r2SCAN meta-GGA gives Ti2PtIn (P4/mmm, #123) a modulus of rigidity of 56.4 GPa, an E-modulus of 150 GPa, a Poisson's ratio (μ) of 0.33, a density ρ of 9.84 g cm⁻³, a K of 148 GPa and a universal anisotropy index A^U of 1.9.

r2SCAN meta-GGA predicts that Pd4ZnAl3 (R-3m) has a mean Pd Bader volume of 20.5 Å^3, a mean Zn Bader volume of 11.3 Å^3 and a mean Al Bader volume of 6.6 Å^3.

r²SCAN+rVV10 predicts that K2SnSe3 (P-1) has a ΔE(VB1–VB2) of 0.00 eV.

HSE06 hybrid DFT predicts that Sr3CuFe2O9 (P-3m1, #164) has a calculated VBM–CBM gap of 0.00 eV.